Simulation summary

Crystal, Case, Theory, Remark, (+1/0) charge transition level above the VBM of 4H-SiC [eV], (0/-1) charge transition level above the VBM of 4H-SiC [eV]
Si dangling bond (backed by three C) with N in place of the Si near the interface of nitrided SiO2 on the polar faces of 4H-SiC, "0.7 Å into the 4H-SiC from interface 1 (4H-SiC Si face (0001), SiO2 nitrided)", HISS, one site in one model; the same calculation in HSE06 missed its lab check, 1.11, 3.50